Crystal, Symmetry, Functional, V/N [A^3/atom]
LiWS2, "F-43m, No. 216", DFT (r2SCAN), 15.1
HfBBi, P-3m1, r2SCAN+D4, 19.0